formula  space group  method  elastic shear modulus [GPa]  Young's modulus E [GPa]
orthorhombic TiGdSbO6  #33  r2SCAN meta-GGA  97  248